Calculated properties

tetragonal HfWO₄ (hafnium tungsten oxide) [P4/mmm] / SevenNet-l3i5 (machine-learned potential) / Voigt–Reuss–Hill shear modulus 90.74 GPa / VRH-averaged elastic modulus E 246.2 GPa / ν_VRH 0.357 / vL (polycrystal) 6.150 km s⁻¹ / polycrystalline transverse sound velocity 2.902 km s⁻¹ / θD from elastic constants 437.9 K
Pt2Cu3 [I4/mmm] / DFT (r2SCAN) (remark: doubtful: it includes the strain energy of another functional's geometry) / E_form -0.08 eV/atom
cubic Al₄Sb₃P [P4̄3m], with the lattice vectors of Ga₄Sb₃P / DFT (PBEsol) / ν_VRH 0.294 / vL (polycrystal) 5.226 km s⁻¹ / polycrystalline transverse sound velocity 2.824 km s⁻¹ / θD from elastic constants 315.9 K
rhombohedral Ga₅P₂As₂Sb [R3m], -2.4% biaxial strain parallel to (101̄0), zero out-of-plane strain / GFN1-xTB (tight binding) / E_strained − E_unstrained 13.37 meV/atom / average in-plane normal stress (+ tensile, − compressive) -3.925 GPa
trigonal W₂SSe₃ [P3m1] / DFT (r2SCAN) (remark: doubtful: it includes the strain energy of another functional's geometry) / E_form -0.65 eV/atom
tetragonal Pb₄As (lead arsenide) [I4/mmm], +1.5% shear deformation between [100] and [001] / DFT (PBE) / N(E) within ~0.2 eV of EF 0.489 states/eV per atom / E_strained − E_unstrained 0.400 meV/atom / shear stress τ 0.257 GPa
tetragonal Hf₂GeSiO₈ [I4̄m2], +4.5% shear deformation between [110] and [001] / DFT (PBEsol) / electron effective mass m* 0.56 mₑ
rhombohedral CdSnS₃ (cadmium tin sulfide) [R3m] / PBE+D3 / N(E) within ~0.2 eV of EF 0.240 states/eV per atom
rocksalt potassium bromide, 3 GPa / DFT (r2SCAN) / theoretical minimum direct band gap 5.487 eV [experiment: KBr (Fm-3m) at ambient pressure: band gap = 7.4 eV]
monoclinic RhCoAl₂ intermetallic [C2/m] / DFT (PBEsol) (remark: not the ground state) / N(E) within ~0.2 eV of EF 0.768 states/eV per atom / mean Fermi velocity ⟨vF⟩ 3.685 10⁵ m/s / DOS spin polarization near EF -6.19 % / Voigt–Reuss–Hill shear modulus 71.09 GPa / VRH-averaged elastic modulus E 187.0 GPa / maximum local spin moment 0.591 μB
SnGeSSe3 [P3m1], -2.4% biaxial strain in the (0001) plane / r2SCAN+D3(BJ) / E_strained − E_unstrained 14.47 meV/atom / average in-plane normal stress (+ tensile, − compressive) -4.187 GPa
SbBN2 [R3m], -2.4% biaxial strain in the (0001) plane / DFT (PBEsol) / cell parameter a 2.816 Å / c-axis lattice parameter 17.59 Å / theoretical density 6.623 g/cc / mean nearest-neighbor separation 1.716 Å / shortest bond length from B to its first coordination sphere 1.540 Å / d_max from B to its first coordination shell 1.672 Å
matlockite (PbFCl) [P4/nmm] / DFT (LDA) (remark: doubtful) / directionally averaged hole effective mass (harmonic mean) 0.887 mₑ
monoclinic Mo₄S₃Se₂Te₃ [Pm], +2% biaxial strain parallel to (001) / HSE06@PBE / theoretical minimum direct band gap 1.376 eV
monoclinic WSSe [Cm], +1.6% biaxial strain parallel to (100) / DFT (LDA) / directionally averaged hole effective mass (harmonic mean) 0.653 mₑ
rhombohedral Al₂CS [R3m] / PET-OMAD-S (machine-learned potential) / E_form -0.45 eV/atom
tetragonal TaSbO₅ [I4mm] / HSE06@PBE / theoretical minimum direct band gap 3.678 eV
trigonal AlIn₂As₂Sb [P3m1], -2.4% biaxial strain parallel to (0001) / DFT (PBEsol) / cell parameter a 4.206 Å / c-axis lattice parameter 10.75 Å / theoretical density 5.327 g/cc / mean nearest-neighbor separation 2.564 Å / shortest bond length from Sb to its first coordination sphere 2.715 Å / d_max from Sb to its first coordination shell 2.795 Å
BiAlO3 [R3m], -3% biaxial strain in the (0001) plane, other dimensions held / DFT (PBE) / directionally averaged hole effective mass (harmonic mean) 1.426 mₑ / E_strained − E_unstrained 26.16 meV/atom / average in-plane normal stress (+ tensile, − compressive) -12.53 GPa
trigonal ZrTe₂ (zirconium(IV) telluride) [P3̄m1] / DFT (LDA) / N(E) within ~0.2 eV of EF 0.338 states/eV per atom / mean Fermi velocity ⟨vF⟩ 5.646 10⁵ m/s
tetragonal NiCuAl₂ intermetallic [P4/mmm] / MACE-MPA-0 (machine-learned potential) / V/N 12.5 Å³/atom
trigonal Bi₇AsTe₄ [P3m1], with the lattice vectors of Bi₇AsSe₄ / r2SCAN+rVV10 / N(E) within ~0.4 eV of EF 0.379 states/eV per atom
tetragonal LaNi₂Ge₂ (lanthanum nickel germanide) [I4/mmm], uniaxial strain ∥ [001]: -0.5% / DFT (PBEsol) / V/N 16.9 Å³/atom
ZnLa2P2Te [P-6m2] / DFT (PBE) (remark: without LO-TO splitting) / maximum zone-center phonon frequency (no LO-TO splitting) 417 cm⁻¹